Calculations on gaseous La(SH)3⁻ (doublet, anion of: tris(sulfanyl)lanthanum) with ωB97X-D3(BJ) yield a shortest La-S distance (center to ligand) of 2.749 Å, a longest La-S distance (center to ligand) of 2.760 Å, a smallest S-La-S angle of 110 degrees and a largest S-La-S angle of 121 degrees.